Computed values

We ran rev-vdW-DF2 on adsorbed Mo(NH2)Br3 on β-phase Mo2N(001) with a mixed Mo–N termination and found that its q_ads (Bader) is -1.03 e, its adsorption-induced work function shift Δφ for a surface area of 1.08 nm² per adsorbate is 0.01 eV and its wavenumber of the stiffest harmonic adsorbate mode is 3394 1/cm.
When CH3C(O)NCH adsorbed on Ru(0001) is calculated with rev-vdW-DF2, the q_ads (Bader) is -0.68 e, the adsorption-induced work function shift Δφ for a surface area of 1.02 nm² per adsorbate is -1.05 eV and the wavenumber of the stiffest harmonic adsorbate mode is 3070 1/cm.
We ran rev-vdW-DF2 on SiCl adsorbed on the mixed nickel/silicon-terminated (111) face of NiSi already covered with 3.5 chlorine atoms per square nanometer (1.16 nm² cell) and found that its q_ads (Bader) is 0.00 e, its work function shift upon adsorption is 0.00 eV and its wavenumber of the stiffest harmonic adsorbate mode is 557 1/cm.
We ran r2SCAN+rVV10 on InMe3 adsorbed on amorphous HfO2 with 6.7 F per nm² (coverage 0.84 per nm², intact) (remark: one small patch, and a learned potential made the glass; the surface is metastable, as it has a lower form) and found that its adsorbate net charge from Bader analysis is 0.05 e and its shift in the local vacuum level above the surface upon adsorption is -0.30 eV.
We ran r2SCAN+rVV10 on hexamethyldisiloxane adsorbed on hydroxylated α-Al2O3(0001), with 15.3 bridging OH per nm² (coverage 0.73 per nm², intact) and found that its adsorbate net charge from Bader analysis is -0.01 e and its shift in the local vacuum level above the surface upon adsorption is 0.01 eV.
We ran rev-vdW-DF2 on CH2C(C)N adsorbed on the Si-terminated (10-11) surface of hexagonal MoSi2 and found that its q_ads (Bader) is -3.09 e, its adsorption-induced work function shift Δφ for a surface area of 1.07 nm² per adsorbate is -0.36 eV and its wavenumber of the stiffest harmonic adsorbate mode is 3039 1/cm.
When pyrrole adsorbed on β-Si3N4(0001) with 6.0 NH2 and 6.0 NH per nm² (coverage 0.67 per nm², intact) is calculated with r2SCAN+rVV10, the adsorbate net charge from Bader analysis is -0.02 e and the shift in the local vacuum level above the surface upon adsorption is 0.42 eV.
When SiF4 on alpha-cristobalite SiO2(101) bearing 4.9 surface Si-CH3 groups per nm² (coverage 0.61 per nm², intact) is calculated with r2SCAN+rVV10, the adsorbate net charge from Bader analysis is -0.02 e and the shift in the local vacuum level above the surface upon adsorption is 0.06 eV.